Calculated properties

r2SCAN+rVV10 predicts that the band of the O-H stretch of hydrogen-bonded OH bonded to Mo and Si (one mode per cell) at the reacting site after the step Mo(CO)6 → Mo(CO)5* + CO on hydroxylated α-cristobalite SiO<sub>2</sub>(101) (single silanols, 4.9 OH/nm²) (simulation cell of 1.6 nm²) (remark: such values missed their lab check in r2SCAN+rVV10; the product may have lower forms) has a harmonic vibrational frequency of 3531 cm-1 and a harmonic frequency ω of the deuterated analog (D for H) of 2572 cm-1.
r2SCAN+rVV10 gives a loss peak (mostly the bend of OH bonded to two Hf) in the infrared difference spectrum (after less before, reacting groups only, field normal to the surface, 20 cm-1 line width) of the step O-H* + SiMe3(NMe2) → O-SiMe3* + HNMe2 on hydroxylated (001) surface of monoclinic HfO<sub>2</sub> with 7.6 bridging OH groups per nm² (simulation cell of 1.1 nm²) (remark: such values missed their lab check in r2SCAN+rVV10; the product may have lower forms) a harmonic vibrational frequency of 1108 cm-1.
RPBE at r2SCAN's lattice predicts that Be<sub>Si</sub> in Si (charge -1, C3v but nearly Td symmetry, local vibrational mode: the highest of 2, mainly a stretch of Si-Be, degenerate) has an ω<sub>harm</sub> (64-site cell) of 586 cm-1.
r2SCAN+rVV10 predicts that a gain peak (mostly the bend of NH bonded to two Si; the higher in wavenumber of 2 such) in the infrared difference spectrum (after less before, reacting groups only, field normal to the surface, 20 cm-1 line width) of the step N-H* + SiMe2(NMe2)2 → N-SiMe(NMe2)2* + CH4 on β-Si3N4(0001) with 6.0 NH2 and 6.0 NH per nm² (1.5 nm² cell) (remark: such values missed their lab check in r2SCAN+rVV10; the product may have lower forms) has a harmonic vibrational frequency of 1231 cm-1.
HSE06 at r2SCAN's lattice predicts that the Si<sub>Al</sub>–H<sub>i</sub> complex in alpha-Al<sub>2</sub>O<sub>3</sub> (charge 0, C1 symmetry, local vibrational mode: the 3rd highest of 3, a bend or wag of H across its bond to Si) (remark: the structure may be metastable in r2SCAN) has a harmonic frequency of 1165 cm-1.
DFT-PBEsol predicts that the band of the Ge-H stretch of GeH bonded to three Si (one mode per cell) on Si0.5Ge0.5(100), with OH on each dimer's Si and H on its Ge, on alternate sides of the row (1.2 nm² cell) (remark: one random arrangement of the alloy) has a harmonic vibrational frequency of 1984 cm-1.